Simulation summary

free pair of neutral phosphorus and yttrium atoms, lowest state identified, atoms colliding head-on, vs. initial relative kinetic energy by scalar-relativistic r²SCAN (remark: not checked against measurements) → r_min at 1 eV 1.803 Å, r_min at 3 eV 1.722 Å, r_min at 10 eV 1.546 Å, r_min at 30 eV 1.313 Å, r_min at 100 eV 1.036 Å, r_min at 300 eV 0.769 Å
cubic Ir (space group Fm-3m, No. 225), O atoms dispersed at random in the lattice interstices, N_defects/N_sites = 2.9/100 by DFT (PBEsol) → rms displacement u_rms of atoms from their lattice sites 0.11 Å, largest principal strain against the perfect crystal at equal volume (in any cell, uncertain by up to 2 points) 0.1 %, mean coordination number (CN) of an interstitial with Ir atoms 4
amorphous In-Ga-Zn-O (In:Ga:Zn = 1:1:4), O atom (of a hydroxyl; neighbours Ga at 1.88 Å (which has 4 O), Zn at 2.05 Å (5 O), Zn at 2.24 Å (5 O); H at 1.010 Å; 1.01 Å from the defect) at interstitial H (charge +1; as a hydroxyl; nearest metals Zn at 2.3 Å, Ga at 2.4 Å, Ga at 2.7 Å, Zn at 2.8 Å and Zn at 3.2 Å) by r²SCAN ΔSCF (remark: a learned potential made the glass; includes a lasting rearrangement of the glass; without the cell's charged background, about 0.2 eV higher per unit of positive charge) → O 1s core-level shift (CLS) from the mean O binding energy in the pristine film 1.54 eV
amorphous SiO2 surface with an OH density of 4.1 nm⁻², reaction [C2H2N3]* + Ru(EtCp)2 → EtCp* + [C2H2N3]Ru(EtCp) (Ru(EtCp)2 = bis(ethylcyclopentadienyl)ruthenium) at a full inhibitor layer of 1,2,4-triazole (bound by triazole + OH* → C2H2N3* + H2O; 3.4 per nm²), 1.45 nm² supercell, gas pressure 10 Pa by transition-state theory on ωB97M-V//r²SCAN+rVV10 (remark: not checked against measurements; a higher saddle may lie on the way; from a constrained structure, not a true saddle; one patch of a glass that a learned potential made; the by-product is still bonded; the slab has a lower form; with estimated vibrations) → lg(r_net / s⁻¹) per site, competing pathways excluded, T = 150 °C -33.9, lg(r_net / s⁻¹) per site, competing pathways excluded, T = 250 °C -28.1, lg(r_net / s⁻¹) per site, competing pathways excluded, T = 350 °C -24.1